- wurtzite ZnO doped with Ga (12.5% of cation sites), charge-compensated by cation vacancies (6.25% of cation sites), cell and ions relaxed to zero stress, single Zn39Ga6O48 SQS cell: r²SCAN+rVV10 average Bader charge of Zn 1.29 e, average Bader charge of Ga 1.92 e, average Bader charge of O -1.29 e
- wurtzite-structure ZnO with 25% of its cation sites occupied by Be, (0001) film, 0% biaxial strain, one Zn36Be12O48 SQS: r²SCAN+rVV10 average Bader charge of Zn 1.28 e, average Bader charge of O -1.41 e
- rock salt Zn0.67Mg0.33O with In on 8.33% of the cation sites and compensating vacancies on 4.17% of the cation sites, stress-free, one quasi-random Zn26Mg16In4O48 cell: r²SCAN+rVV10 average Bader charge of Zn 1.32 e, average Bader charge of Mg 1.75 e, average Bader charge of In 1.92 e, average Bader charge of O -1.46 e
- wurtzite-structure ZnS with 25% of its cation sites occupied by Mg, cell and ions relaxed to zero stress, single Zn36Mg12S48 SQS cell: r²SCAN+rVV10 average Bader charge of Zn 0.97 e, average Bader charge of Mg 1.67 e, average Bader charge of S -1.15 e